First-principles data

r2SCAN run on Ca2PtGa7 [P-4m2] finished: unscreened plasma frequency = 5.06 eV, root-mean-square Fermi velocity = 8.50 ×10⁵ m/s, bulk resistivity × electron mean free path = 17.1 ×10⁻¹⁶ Ω m², smallest intraband plasma frequency = 3.11 eV, largest principal value of ωp = 5.80 eV, ρλ product along the best axis = 13.4 ×10⁻¹⁶ Ω m²
r2SCAN run on SrPd₄Ga₂Al [R3̄m] finished: unscreened plasma frequency = 5.65 eV, root-mean-square Fermi velocity = 6.98 ×10⁵ m/s, bulk resistivity × electron mean free path = 11.8 ×10⁻¹⁶ Ω m², smallest intraband plasma frequency = 3.82 eV, largest principal value of ωp = 6.37 eV, ρλ product along the best axis = 9.16 ×10⁻¹⁶ Ω m²
r2SCAN run on La₂Cu₃AuSn₄ [P4̄m2] finished: unscreened plasma frequency = 4.06 eV, root-mean-square Fermi velocity = 6.04 ×10⁵ m/s, bulk resistivity × electron mean free path = 19.2 ×10⁻¹⁶ Ω m², smallest intraband plasma frequency = 3.60 eV, largest principal value of ωp = 4.27 eV, ρλ product along the best axis = 17.3 ×10⁻¹⁶ Ω m²
r2SCAN run on BaIrCu2 [R-3m] finished: unscreened plasma frequency = 3.75 eV, root-mean-square Fermi velocity = 4.91 ×10⁵ m/s, bulk resistivity × electron mean free path = 18.2 ×10⁻¹⁶ Ω m², smallest intraband plasma frequency = 2.36 eV, largest principal value of ωp = 4.28 eV, ρλ product along the best axis = 13.6 ×10⁻¹⁶ Ω m²
r2SCAN run on Y3Mg2Ir2PtZn [Amm2] finished: unscreened plasma frequency = 3.17 eV, root-mean-square Fermi velocity = 3.49 ×10⁵ m/s, bulk resistivity × electron mean free path = 19.1 ×10⁻¹⁶ Ω m², smallest intraband plasma frequency = 2.82 eV, largest principal value of ωp = 3.76 eV, ρλ product along the best axis = 13.4 ×10⁻¹⁶ Ω m²
r2SCAN+rVV10 run on La8IrPt3Te4 [R-3m] finished: unscreened plasma frequency = 2.54 eV, root-mean-square Fermi velocity = 3.62 ×10⁵ m/s, bulk resistivity × electron mean free path = 30.7 ×10⁻¹⁶ Ω m², smallest intraband plasma frequency = 2.15 eV, largest principal value of ωp = 2.72 eV, ρλ product along the best axis = 27.7 ×10⁻¹⁶ Ω m²
r2SCAN run on Sc₂Pd₂In [P4/mbm] finished: unscreened plasma frequency = 3.42 eV, root-mean-square Fermi velocity = 4.51 ×10⁵ m/s, bulk resistivity × electron mean free path = 20.5 ×10⁻¹⁶ Ω m², smallest intraband plasma frequency = 2.71 eV, largest principal value of ωp = 4.53 eV, ρλ product along the best axis = 13.3 ×10⁻¹⁶ Ω m²
r2SCAN run on La₂Pd₄CuSb₃ [P4̄m2] finished: unscreened plasma frequency = 3.48 eV, root-mean-square Fermi velocity = 5.45 ×10⁵ m/s, bulk resistivity × electron mean free path = 23.1 ×10⁻¹⁶ Ω m², smallest intraband plasma frequency = 2.05 eV, largest principal value of ωp = 4.00 eV, ρλ product along the best axis = 17.6 ×10⁻¹⁶ Ω m²
r2SCAN run on La₂YMg₅ [I4/mmm] finished: unscreened plasma frequency = 2.92 eV, root-mean-square Fermi velocity = 3.26 ×10⁵ m/s, bulk resistivity × electron mean free path = 21.0 ×10⁻¹⁶ Ω m², smallest intraband plasma frequency = 2.36 eV, largest principal value of ωp = 3.16 eV, ρλ product along the best axis = 18.7 ×10⁻¹⁶ Ω m²
r2SCAN run on TaNi₁₄Zn [P4/mmm] finished: unscreened plasma frequency = 3.33 eV, root-mean-square Fermi velocity = 2.24 ×10⁵ m/s, bulk resistivity × electron mean free path = 13.8 ×10⁻¹⁶ Ω m², smallest intraband plasma frequency = 2.71 eV, largest principal value of ωp = 3.61 eV, ρλ product along the best axis = 12.6 ×10⁻¹⁶ Ω m²
r2SCAN run on Ti₂MnFeIr₂Al₂ [P4̄m2] finished: unscreened plasma frequency = 3.04 eV, root-mean-square Fermi velocity = 3.20 ×10⁵ m/s, bulk resistivity × electron mean free path = 18.5 ×10⁻¹⁶ Ω m², smallest intraband plasma frequency = 2.86 eV, largest principal value of ωp = 3.36 eV, ρλ product along the best axis = 15.9 ×10⁻¹⁶ Ω m²
r2SCAN run on Ca₂PtAu [Amm2] finished: unscreened plasma frequency = 4.53 eV, root-mean-square Fermi velocity = 7.39 ×10⁵ m/s, bulk resistivity × electron mean free path = 18.8 ×10⁻¹⁶ Ω m², smallest intraband plasma frequency = 3.61 eV, largest principal value of ωp = 5.46 eV, ρλ product along the best axis = 13.5 ×10⁻¹⁶ Ω m²
r2SCAN run on Co₄Ni₂Ir₃ [C2/m] finished: unscreened plasma frequency = 4.12 eV, root-mean-square Fermi velocity = 2.82 ×10⁵ m/s, bulk resistivity × electron mean free path = 9.54 ×10⁻¹⁶ Ω m², smallest intraband plasma frequency = 3.55 eV, largest principal value of ωp = 4.63 eV, ρλ product along the best axis = 7.63 ×10⁻¹⁶ Ω m²
r2SCAN run on Mg₃Ni₂Ge₃ [Cmcm] finished: unscreened plasma frequency = 4.55 eV, root-mean-square Fermi velocity = 6.21 ×10⁵ m/s, bulk resistivity × electron mean free path = 15.6 ×10⁻¹⁶ Ω m², smallest intraband plasma frequency = 3.81 eV, largest principal value of ωp = 5.66 eV, ρλ product along the best axis = 10.8 ×10⁻¹⁶ Ω m²
r2SCAN run on MnNi₆Al₅ [Cmmm] finished: unscreened plasma frequency = 4.22 eV, root-mean-square Fermi velocity = 4.38 ×10⁵ m/s, bulk resistivity × electron mean free path = 12.7 ×10⁻¹⁶ Ω m², smallest intraband plasma frequency = 3.50 eV, largest principal value of ωp = 4.99 eV, ρλ product along the best axis = 9.45 ×10⁻¹⁶ Ω m²
r2SCAN run on WMo₂Al₈ [C2/m] finished: unscreened plasma frequency = 0.72 eV, root-mean-square Fermi velocity = 2.49 ×10⁵ m/s, bulk resistivity × electron mean free path = 277 ×10⁻¹⁶ Ω m², smallest intraband plasma frequency = 0.54 eV, largest principal value of ωp = 0.84 eV, ρλ product along the best axis = 229 ×10⁻¹⁶ Ω m²
r2SCAN run on Li₃SmBi₂ [P3̄m1] finished: unscreened plasma frequency = 0.52 eV, root-mean-square Fermi velocity = 3.08 ×10⁵ m/s, bulk resistivity × electron mean free path = 604 ×10⁻¹⁶ Ω m², smallest intraband plasma frequency = 0.42 eV, largest principal value of ωp = 0.69 eV, ρλ product along the best axis = 414 ×10⁻¹⁶ Ω m²
r2SCAN run on Hf3NbAl8 [R3m] finished: unscreened plasma frequency = 3.30 eV, root-mean-square Fermi velocity = 4.00 ×10⁵ m/s, bulk resistivity × electron mean free path = 20.0 ×10⁻¹⁶ Ω m², smallest intraband plasma frequency = 3.25 eV, largest principal value of ωp = 3.41 eV, ρλ product along the best axis = 19.5 ×10⁻¹⁶ Ω m²
r2SCAN run on FeCo₆Pt [C2/m] finished: unscreened plasma frequency = 6.08 eV, root-mean-square Fermi velocity = 4.50 ×10⁵ m/s, bulk resistivity × electron mean free path = 8.07 ×10⁻¹⁶ Ω m², smallest intraband plasma frequency = 5.98 eV, largest principal value of ωp = 6.23 eV, ρλ product along the best axis = 6.76 ×10⁻¹⁶ Ω m²
r2SCAN+rVV10 run on CuIn₂Se₄ [I4̄] finished: unscreened plasma frequency = 2.57 eV, root-mean-square Fermi velocity = 3.15 ×10⁵ m/s, bulk resistivity × electron mean free path = 24.6 ×10⁻¹⁶ Ω m², smallest intraband plasma frequency = 2.54 eV, largest principal value of ωp = 2.58 eV, ρλ product along the best axis = 24.4 ×10⁻¹⁶ Ω m²
r2SCAN run on BiSnIrO6 [P-31c] finished: unscreened plasma frequency = 1.28 eV, root-mean-square Fermi velocity = 1.53 ×10⁵ m/s, bulk resistivity × electron mean free path = 50.7 ×10⁻¹⁶ Ω m², spin polarisation of the current = -96 %
r2SCAN+rVV10 run on La₆Ge₃TeS₂ [C2/m] finished: unscreened plasma frequency = 1.16 eV, root-mean-square Fermi velocity = 3.11 ×10⁵ m/s, bulk resistivity × electron mean free path = 126 ×10⁻¹⁶ Ω m², smallest intraband plasma frequency = 0.98 eV, largest principal value of ωp = 1.31 eV, ρλ product along the best axis = 104 ×10⁻¹⁶ Ω m²
r2SCAN run on V₃Mn₄Fe [P4/mmm] finished: unscreened plasma frequency = 3.40 eV, root-mean-square Fermi velocity = 2.93 ×10⁵ m/s, bulk resistivity × electron mean free path = 14.1 ×10⁻¹⁶ Ω m², smallest intraband plasma frequency = 2.77 eV, largest principal value of ωp = 3.68 eV, ρλ product along the best axis = 11.4 ×10⁻¹⁶ Ω m²
r2SCAN run on Sr₂Ta₅O₉ [P4/mmm] finished: unscreened plasma frequency = 3.18 eV, root-mean-square Fermi velocity = 6.19 ×10⁵ m/s, bulk resistivity × electron mean free path = 30.7 ×10⁻¹⁶ Ω m², smallest intraband plasma frequency = 1.12 eV, largest principal value of ωp = 3.81 eV, ρλ product along the best axis = 21.5 ×10⁻¹⁶ Ω m²